Within B2GP-PLYP-D3(BJ)//ωB97X-D3(BJ), the gas-phase dissociative electron attachment e⁻ + YCl3 → YCl2⁻ + Cl (remark: not checked against measurements) is found to have a thermochemical threshold E<sub>th</sub>(0 K) of 3.71 eV.

Within PBE0-D3(BJ)//ωB97X-D3(BJ), the gas-phase dissociative ionization e⁻ + Se(OH)(OiPr) → Se(OH)⁺ + OiPr + 2 e⁻ (remark: not checked against measurements) is found to have a thermochemical threshold E<sub>th</sub>(0 K) of 11.48 eV.

the gas-phase dissociative ionization e⁻ + InMe2(SiMe3) → InMe(SiMe3) + CH3⁺ + 2 e⁻ was studied in ωB97M-V//ωB97X-D3(BJ) (remark: not checked against measurements), where its thermochemical threshold E<sub>th</sub>(0 K) equals 12.43 eV.

the gas-phase electron-impact dissociative ionization Al(SH) + e⁻ → Al⁺ + SH + 2e⁻ was studied in PBE0-D3(BJ)//ωB97X-D3(BJ) (remark: not checked against measurements), where its thermochemical threshold E<sub>th</sub>(0 K) equals 9.91 eV.

the gas-phase EI fragmentation pathway CH<sub>2</sub>FCF<sub>2</sub> + e⁻ → [CF<sub>2</sub>]⁺ + CH<sub>2</sub>F + 2e⁻ (parent molecule: 1,1,2-trifluoroethyl radical) was studied in r2SCAN-D4//ωB97X-D3(BJ) (remark: not checked against measurements), where its thermochemical threshold E<sub>th</sub>(0 K) equals 13.58 eV.

the gas-phase dissociative ionization e⁻ + HfClBr2 → HfClBr⁺ + Br + 2 e⁻ was studied in B2GP-PLYP-D3(BJ)//ωB97X-D3(BJ) (remark: not checked against measurements), where its thermochemical threshold E<sub>th</sub>(0 K) equals 11.95 eV.

Within r2SCAN-D4//ωB97X-D3(BJ), the reaction HfH<sub>2</sub>(g) + e⁻ → HfH⁻(g) + H(g) (remark: not checked against measurements) is found to have a thermochemical threshold E<sub>th</sub>(0 K) of 2.47 eV.

Within ωB97M-V//ωB97X-D3(BJ), the electron-induced heterolysis PtO(OH) → PtO⁺ + OH⁻ in the gas phase (remark: not checked against measurements) is found to have a thermochemical threshold E<sub>th</sub>(0 K) of 11.29 eV.

Within r2SCAN-D4//ωB97X-D3(BJ), the gas-phase dissociative electron attachment e⁻ + BCl2(OiPr) → BCl2⁻ + OiPr (remark: not checked against measurements) is found to have a thermochemical threshold E<sub>th</sub>(0 K) of 4.45 eV.

Within r2SCAN-D4//ωB97X-D3(BJ), the gas-phase dissociative ionization e⁻ + SiMe3(iBu) → SiMe3⁺ + iBu + 2 e⁻ (remark: not checked against measurements) is found to have a thermochemical threshold E<sub>th</sub>(0 K) of 9.73 eV.

the gas-phase dissociative electron attachment e⁻ + WO(OMe)2 → W(OMe)2 + O⁻ was studied in B2GP-PLYP-D3(BJ)//ωB97X-D3(BJ) (remark: not checked against measurements; a ground state's spin is unsure), where its thermochemical threshold E<sub>th</sub>(0 K) equals 6.19 eV.

the gas-phase dissociative electron attachment e⁻ + NbO(OMe)2 → Nb(OMe)2⁻ + O was studied in ωB97M-V//ωB97X-D3(BJ) (remark: not checked against measurements), where its thermochemical threshold E<sub>th</sub>(0 K) equals 6.56 eV.